Computed values

Within HSE, the (11-20) NaAgClBr surface (R3m) (8.3-Å-thick slab) is found to have an electron affinity (EA) of 2.90 eV.
Neutral gold on the indium site (4-fold site) in RbAu4In6 intermetallic (P-6m2) (33-atom simulation cell, with respect to the elemental phases) was studied in GGA-PBEsol, where its defect formation energy equals 0.42 eV.
Within GGA-PBEsol, the (100) surface plane of titanium iridium silicide (TiIrSi2) (Pmn21) (5.9-Å-thick slab) is found to have a work function Φ of 4.68 eV.
MnFe2CoNi2 intermetallic (P2/m) was studied in PET-OMat-S (machine-learned potential), where its formation enthalpy equals -0.01 eV/atom.
the (11-20) In3PSb2 surface (P3m1) (8.9-Å-thick slab) was studied in GGA-PBEsol, where its mean distance to the closest neighbouring atom equals 2.672 angstrom, its geometric slab thickness excluding atomic radii equals 7.649 angstrom and its minimum distance between any two atoms equals 2.517 angstrom.
Within GGA-PBE, YSc3AlGaN6 (C2) is found to have a theoretical density of 4.857 g/cm³, a mean distance to the closest neighbouring atom of 2.116 angstrom, an a of 5.426 angstrom, a unit-cell parameter b of 9.761 angstrom, a lattice parameter c of 5.438 angstrom and an interaxial angle β in the conventional cell of 106.2 °.
A neutral Zn interstitial in Zn3S2Se (P3m1) (36-atom cell) was studied in DFT-LDA, where its calculated widest band gap in the vicinity of the Fermi level equals 0.892 eV and its calculated energy of the lowest unoccupied state relative to the highest occupied state equals 0.627 eV.
The (11-20) surface of SnGe4C (P3m1) (7.7 Å film) was studied in GGA-PBE, where its surface energy σ equals 0.40 J/m^2.